{"formula": "single Ir adatom on the Ir_0.75Ta_0.25 surface alloy on Ir(111) (alloyed in the top layer only)", "xc": "RPBE", "remark": "not checked against measurements; the added element's arrangement is assumed", "ΔE_hop, easy direction [eV]": 0.637}